First-principles data

Crystal, System, Method, Remark, Intrinsic-atomic-orbital (IAO) charge of Ge (ground state) [e]
crystalline Ge(001) with a nitrided GeO2 overlayer, Ge atom (bonded to 3 Ge at 2.47 to 2.59 Å; 0.0 Å from the defect's centre; 0.9 Å into the Ge from the interface) at a Ge dangling bond (backed by three Ge) (charge 0; spin moment 1 μB; 0.9 Å into the Ge from the interface) in a stack, HSE, one small model of the interface, 0.06